Calculated properties

RPBE on r2SCAN geometries gives Fe dissolved in palladium silicide (Pd2Si) (P-62m) (rich limits from the elemental reference phases or the onset of spontaneous vacancy formation, neglecting secondary compound phases) (remark: the same calculation in r2SCAN missed its lab check; this route is in doubt) a Pd-rich equilibrium activation enthalpy of diffusion via V_Pd, with its most stable site as the zero of energy of 3.51 eV and an equilibrium activation energy Q for diffusion via Pd vacancies in the Si-rich limit, measured from its lowest-energy site of 1.26 eV.